Calculated properties

compound	space group	functional	remark	net spin moment [Bohr magnetons per atom]
iron cobalt gallium silicide (Fe2Co4GaSi)	P4/mmm	r²SCAN	-	1.37
MgCd3Te4	P-4m2	r²SCAN+rVV10	-	0.00
CsCl-type YbMg	-	r²SCAN	-	0.00
ZnScGaO4	R3m	HSE06	-	0.00
Cu-Au compound Cu8Au	I4/mmm	r²SCAN	-	0.00
Gd-Cu-In compound GdCu9In2	P4/mbm	r²SCAN	-	0.62
Hf2NbGe2	P4/mbm	r²SCAN+rVV10	-	0.00
LaHf4N6	C2/m	r²SCAN	-	0.00
ordered Sc0.5In0.5N	Pmc21	r²SCAN	-	0.00
Hf-Cu-Ga compound Hf3Cu4Ga4	Immm	r²SCAN	-	0.00
Ge3As2Se6	R-3m	vdW-DF3-opt2	-	0.00
PbCu2SiS4	P3221	GGA-PBEsol	-	0.00
niobium vanadium telluride (Nb3VTe8)	P-6m2	r²SCAN+rVV10	the magnetic order is undecided	0.31
Al2SnTe	I-42d	r²SCAN	-	0.00
actinium tin telluride (Ac2SnTe)	I41/amd	r²SCAN+rVV10	-	0.00
thallium calcium chloride (TlCa2Cl5)	P21/c	r²SCAN+rVV10	-	0.00